DFT results

a calculation of effective masses (r2SCAN on HSE06's structure, without spin-orbit coupling) predicts that tetragonal Na3BN2 (I4/mmm) has a mean hole mass of 2.84 mₑ, a density-of-states mass of the electrons of 0.45 mₑ, an electron mass in the lightest direction of 0.38 mₑ, an electron mass in the heaviest direction of 0.66 mₑ, an electrons' distance to the next band at their edge of 3.23 eV and a density-of-states mass of the holes of 11.02 mₑ. r2SCAN+U+rVV10, averaged at 300 K predicts that rhombohedral InCrO3 (R-3) has a mean hole mass of 2.36 mₑ. r2SCAN, averaged at 300 K predicts that monoclinic KNaCdO2 (C2/c) has a mean hole mass of 2.26 mₑ. r2SCAN+rVV10, averaged at 300 K predicts that BaThBr6 (Pmma) has a mean hole mass of 3.92 mₑ. r2SCAN, averaged at 300 K predicts that AlSiP3 (Pnma) has a mean hole mass of 0.47 mₑ. r2SCAN, averaged at 300 K predicts that orthorhombic GaGeP (Pmn21) has a mean hole mass of 0.18 mₑ. r2SCAN+rVV10, averaged at 300 K gives AgIn2PS2 (I-4m2) a mean hole mass of 0.75 mₑ. r2SCAN, averaged at 300 K gives triclinic Zn2P2Se6 (P-1) a mean hole mass of 1.02 mₑ. r2SCAN+rVV10, averaged at 300 K gives orthorhombic SnGeS2 (Pmc21) a mean hole mass of 0.54 mₑ. r2SCAN+D4, averaged at 300 K gives orthorhombic Bi2O2S (Pnnm) a mean hole mass of 1.01 mₑ. a calculation of effective masses (r2SCAN on HSE06's structure, without spin-orbit coupling) gives monoclinic SnGe2O6 (C2/m) a mean hole mass of 3.32 mₑ, a density-of-states mass of the electrons of 0.28 mₑ, an electron mass in the lightest direction of 0.24 mₑ, an electron mass in the heaviest direction of 0.34 mₑ, an electrons' distance to the next band at their edge of 2.95 eV and a density-of-states mass of the holes of 3.87 mₑ. r2SCAN+rVV10, averaged at 300 K predicts that orthorhombic CsBi2CuS4 (Cmc21) has a mean hole mass of 1.67 mₑ.